[r²SCAN] ordered Zr0.5Ti0.5N (space group P4/mmm) (remark: doubtful: it includes the strain energy of another functional's geometry): structural energy difference relative to the C2/m form = 13.28 meV/atom
[LDA (VWN)] Te (space group P3121) (remark: doubtful: it includes the strain energy of another functional's geometry): structural energy difference relative to the C2/m form = -16.39 meV/atom
[MACE-MPA-0+D3(BJ) (machine-learned potential)] Ta2O5 (space group I4/mmm): structural energy difference relative to the C2/m form = 147.3 meV/atom
[PBE+D3] gray selenium (Se): structural energy difference relative to the C2/m form = -102.3 meV/atom
[r²SCAN] NiPd (space group R-3m) (remark: doubtful: it includes the strain energy of another functional's geometry): structural energy difference relative to the C2/m form = 12.90 meV/atom
[GGA-PBE] t-HfO2: structural energy difference relative to the C2/m form = 9.25 meV/atom
[optB88-vdW] ilmenite-type MgGeO3: structural energy difference relative to the C2/m form = -106.8 meV/atom
[vdW-DF-cx] SnPbS2 (space group Pmc21): structural energy difference relative to the C2/m form = 5.14 meV/atom
[GGA-PBEsol] wolframite-type InVO4 (space group P2/c): structural energy difference relative to the C2/m form = 19.36 meV/atom
[GGA-PBE] ordered PbS0.5Se0.5 (space group R-3m): structural energy difference relative to the C2/m form = -1.31 meV/atom
[r²SCAN] ScGaO3 (space group P63/mmc): structural energy difference relative to the C2/m form = -82.11 meV/atom
[revTPSS] NbO2 (space group Fm-3m) (remark: doubtful: it includes the strain energy of another functional's geometry): structural energy difference relative to the C2/m form = 165.0 meV/atom
[MACE-MPA-0 (machine-learned potential)] ε-TiO: structural energy difference relative to the C2/m form = 60.33 meV/atom
[LDA] Sb2Te3 (space group R-3m) (remark: doubtful: it includes the strain energy of another functional's geometry): structural energy difference relative to the C2/m form = -58.84 meV/atom
[PET-OMat-S (machine-learned potential)] L10 FeNi (space group P4/mmm): structural energy difference relative to the C2/m form = -44.49 meV/atom
[GGA-PBE] orthorhombic MgSiO3 perovskite (remark: doubtful: it includes the strain energy of another functional's geometry): structural energy difference relative to the C2/m form = -28.39 meV/atom
[GGA-PBEsol] 6H-SiC (space group P63mc), started as P63mc: structural energy difference relative to the C2/m form = -674.6 meV/atom
[GFN1-xTB (tight binding)] rutile TiO2 (space group P42/mnm): structural energy difference relative to the C2/m form = 6.22 meV/atom
[revPBE] VO2 (space group I41/amd) (remark: doubtful: it includes the strain energy of another functional's geometry): structural energy difference relative to the C2/m form = 58.05 meV/atom
[PET-OMAD-S (machine-learned potential)] WP2 (space group Pa-3): structural energy difference relative to the C2/m form = 846.3 meV/atom
[r2SCAN+rVV10] AlTaO4 (space group I41md) (remark: doubtful: it includes the strain energy of another functional's geometry): structural energy difference relative to the C2/m form = 16.10 meV/atom
[PET-OMat-S+D3(BJ) (machine-learned potential)] InTe (space group P-6m2): structural energy difference relative to the C2/m form = 9.87 meV/atom
[GGA-PBEsol] AlCu (space group R-3m) (remark: doubtful: it includes the strain energy of another functional's geometry): structural energy difference relative to the C2/m form = 113.6 meV/atom
[PET-MAD-S 1.6 (machine-learned potential)] BiSe2 (space group Pa-3) (remark: doubtful: it includes the strain energy of another functional's geometry): structural energy difference relative to the C2/m form = 216.8 meV/atom